First-principles data

| Formula | Case | Method | Remark | Log10 of the rate of crossing the barrier in s⁻¹ (from the gas at 1 Torr, per free site, 25 °C) | Log10 of the rate of crossing the barrier in s⁻¹ (from the gas at 1 Torr, per free site, 250 °C) | Log10 of the rate of crossing the barrier in s⁻¹ (from the gas at 1 Torr, per free site, 600 °C) | Log10 of the rate constant of crossing the barrier in s⁻¹ (from the adsorbed state, 25 °C) | Log10 of the rate constant of crossing the barrier in s⁻¹ (from the adsorbed state, 250 °C) |
|---|---|---|---|---|---|---|---|---|
| amorphous SiO2 with a surface F coverage of 4.1 nm⁻² | etch step (*O)2SiF2 + HF(g) → (*O)SiF3 + *OH (HF breaking the Si-O back bond; once the site has reacted with 1 HF), 1.45 nm² slab cell, reaction at the Si with starting bonds of 1.56 and 1.57 Å to F and 1.60 and 1.60 Å to O, of which the 1.60 Å one is cleaved | transition-state theory on rev-vdW-DF2//r²SCAN+rVV10 | r2SCAN+rVV10 missed its lab check on barriers; one patch of a glass that a learned potential made; one site of one small amorphous model; the surface is metastable, as it has a lower form | -10.2 | -5.0 | -2.2 | -4.5 | 2.5 |